1. In-Ga-Zn oxide (amorphous, 1:1:2 metal atomic ratio), H atom (of a hydroxyl; nearest O at 1.033 and 1.51 Å; its O has Ga at 1.88 Å (which has 4 O), Zn at 2.03 Å (3 O), In at 2.30 Å (6 O)) at interstitial H (charge -1; as a hydroxyl; nearest metals Ga at 2.3 Å, Zn at 2.4 Å, Zn at 2.5 Å, Ga at 2.6 Å and In at 2.8 Å): LAK on r²SCAN geometries (remark: such values missed their lab check, which had only other elements; a learned potential made the glass; metals trap two of the electrons, and in HSE06 such forms are almost never as stable as charge +1; includes a lasting rearrangement of the glass) C_Q(²H) 0.123 MHz, asymmetry parameter of the nuclear quadrupole interaction 0.03
2. MoSi2 [I4/mmm, no. 139], H substituting for Mo in an off-center position: PBEsol + defect scattering theory (remark: not checked against measurements; only the initial slope, as a whole at.% may add far less) orientationally averaged specific residual resistivity (dilute limit) 81.3 μΩ cm per at.%